Computed values

| Formula | Space group | Case | Method | Remark | Result |
|---|---|---|---|---|---|
| Cu | Fm-3m | free-standing 1.39 nm thick (110) film, 11 atomic layers | PBEsol on rescaled r2SCAN geometries | not checked against measurements | formation energy per atom relative to the parent bulk crystal at 0 K 0.191 eV per atom; effective surface energy γ_eff at 0 K (excess energy per nominal area) 1.88 J/m² |
| cubic Al (aluminum) | Fm-3m, No. 225 | unsupported nanowire of diameter 1.47 nm with its axis along [110], made, 30-atom repeat unit | PBEsol on rescaled r2SCAN geometries | not checked against measurements | formation energy per atom relative to the parent bulk crystal at 0 K 0.300 eV per atom; effective surface energy γ_eff at 0 K (excess energy per nominal area) 1.09 J/m² |
| tetragonal CuAl2 (copper dialuminide) | I4/mcm, No. 140 | unsupported (110) film with a thickness of 3.96 nm, made, 37-atomic-layer slab with two Al-terminated surfaces, each cleaved 1.35 Å above the underlying Al layer | RPBE on rescaled r2SCAN geometries | not checked against measurements | excess energy with respect to bulk at 0 K with metallic aluminum as the reference for surplus atoms 0.045 eV per atom; excess energy normalised by nominal surface area (T = 0 K, extra atoms referred to aluminum metal) 0.96 J/m² |
| cubic RuAl (ruthenium aluminide) | Pm-3m, No. 221 | unsupported (111) film with a thickness of 1.12 nm, made, 13 atomic layers, symmetric Al termination | r²SCAN | not checked against measurements | excess energy with respect to bulk at 0 K with metallic aluminum as the reference for surplus atoms 0.297 eV per atom; excess energy normalised by nominal surface area (T = 0 K, extra atoms referred to aluminum metal) 2.01 J/m² |